Computed values

At the HISS level, interstitial O near the SiO2/4H-SiC interfaces on both polar faces (model 3) (2.8 Å into a-SiO2 from interface 1 (Si-face 4H-SiC(0001)/SiO2), coordinated by 2 Si in charge state 0, by 2 Si in charge state -2) (remark: one site in one model; shallow levels aren't counted; the defect moves or rebonds away from this site) shows a thermodynamically stable charge state with E_F at the 4H-SiC valence band maximum of 0.00 e and a most stable charge state when E_F lies at the CBM of 4H-SiC of -2 e.